Simulation summary

When YZrSb in I4/mmm, no. 139 is calculated with r2SCAN+rVV10, the density of electronic states at εF is 0.93 per eV per atom.